DFT results

BEEF-vdW predicts that Hf₄Se (hafnium selenide) (I4̄2d, no. 122) has a density of states within about 0.2 eV of the Fermi energy of 0.352 states/eV per atom.

rev-vdW-DF2 predicts that a (100) film of LaPdSb2 (about 9 Å thick) has a density of states within about 0.2 eV of the Fermi energy of 0.707 states/eV per atom.

HSE06 predicts that the La₃Cu₄P₄O₂(101) surface (I4/mmm, no. 139) (film 11.8 angstroms in thickness) has a density of states within about 0.2 eV of the Fermi energy of 0.222 states/eV per atom.

TASK gives the (110) surface of Sc-Ir-Ag compound Sc₂IrAg (Fm3̄m, no. 225) (film 9.3 angstroms in thickness) a density of states within about 0.2 eV of the Fermi energy of 0.565 states/eV per atom.

r²SCAN+SOC gives the (101) surface of Ba-Ca-Pt compound BaCaPt (P4/nmm, no. 129) (film 12.2 angstroms in thickness) (remark: doubtful) a density of states within about 0.2 eV of the Fermi energy of 0.466 states/eV per atom.

LDA predicts that the (100) surface of Mg-Ti-Zn compound MgTiZn (P4/nmm, no. 129) (film 7.9 angstroms in thickness) has a density of states within about 0.2 eV of the Fermi energy of 0.900 states/eV per atom.

HSE06 gives the (110) surface of AuIn8 (I4/mmm) (13.9 Å film) a density of states within about 0.2 eV of the Fermi energy of 0.363 states/eV per atom.

mBEEF predicts that the (010) surface of Ti-Mo-Al compound TiMoAl₂ (Imm2, no. 44) (film 6.3 angstroms in thickness) (remark: doubtful: the average over energy may be far from the value at the Fermi level itself, and can even change the other way) has a density of states within about 0.2 eV of the Fermi energy of 0.706 states/eV per atom.

HSE06 gives the (100) surface of SrAgAl2Si (Imm2) (6.3 Å film) (remark: doubtful) a density of states within about 0.2 eV of the Fermi energy of 0.435 states/eV per atom.

HSE06 gives the (100) surface of ScTi₂PtN (scandium titanium platinum nitride) (I4/mcm, no. 140) (film 5.7 angstroms in thickness) a density of states within about 0.2 eV of the Fermi energy of 0.401 states/eV per atom.

r²SCAN+rVV10 gives the (100) surface of Ni-Ag-In compound NiAgIn₂ (Imm2, no. 44) (film 8.8 angstroms in thickness) a density of states within about 0.2 eV of the Fermi energy of 0.420 states/eV per atom.

optB88-vdW predicts that the ordered Ba₀.₅Sr₀.₅AgZn(112̄0) surface (P3̄m1, no. 164) (film 6.9 angstroms in thickness) (remark: doubtful) has a density of states within about 0.2 eV of the Fermi energy of 0.616 states/eV per atom.

PBEsol gives Ga2AlNAs2 (Cm) a density of states within about 0.2 eV of the Fermi energy of 0.035 states/eV per atom, a G_Hill of 50.62 GPa, an aggregate Young's modulus Y (VRH) of 128.0 GPa, a Poisson's ratio (Voigt–Reuss–Hill average) of 0.265, a longitudinal sound velocity vl (polycrystalline) of 5.602 km s⁻¹ and an aggregate shear-wave velocity VS of 3.170 km s⁻¹.

r²SCAN+rVV10 gives Ni₃C (nickel carbide) (P6₃22, no. 182) a density of states within about 0.2 eV of the Fermi energy of 0.618 states/eV per atom.

PBEsol gives the CaCo₂B₂N(100) surface (I4/mmm, no. 139) (film 6.9 angstroms in thickness) a density of states within about 0.2 eV of the Fermi energy of 0.607 states/eV per atom and a maximum local spin moment of 0.229 μB.

r²SCAN+SOC gives the (100) surface of ZrTiSb2 (P21) (11.0 Å film) a density of states within about 0.2 eV of the Fermi energy of 0.594 states/eV per atom.

PBEsol gives the (001) surface of Pd₈GaGe₂ (palladium gallium germanide) (Immm, no. 71) (film 5.8 angstroms in thickness) a density of states within about 0.2 eV of the Fermi energy of 0.588 states/eV per atom.

r2SCAN gives the (110) surface of VCo4Al5 (P4/mmm) (7.9 Å film) a density of states within about 0.2 eV of the Fermi energy of 0.634 states/eV per atom.

PBEsol+SOC gives the Co-Pt compound Co₂Pt (C2/m, no. 12) a density of states within about 0.2 eV of the Fermi energy of 1.156 states/eV per atom, a maximum local spin moment of 1.712 μB and a magnitude of the largest atomic orbital magnetic moment of 0.080 μB.

r2SCAN gives the (101) surface of Au-Cu compound Au₄Cu (I4/mmm, no. 139) (film 11.3 angstroms in thickness) a density of states within about 0.2 eV of the Fermi energy of 0.282 states/eV per atom.

vdW-DF-cx gives the (100) surface of Rh-In-Sn compound Rh₂In₂Sn (P4/mbm, no. 127) (film 3.5 angstroms in thickness) a density of states within about 0.2 eV of the Fermi energy of 0.805 states/eV per atom.

TM predicts that a two-dimensional crystal of TiSnSe₄ (titanium tin selenide) (C2/m, no. 12) (4-layer slab) has a density of states within about 0.2 eV of the Fermi energy of 0.305 states/eV per atom.

WC gives the (100) surface of La4YSn3 (I4/mcm) (12.4 Å film) a density of states within about 0.2 eV of the Fermi energy of 1.117 states/eV per atom.

r²SCAN+SOC predicts that a two-dimensional crystal of ThBrCl (P2₁/m, no. 11) (1L) has a density of states within about 0.2 eV of the Fermi energy of 0.422 states/eV per atom.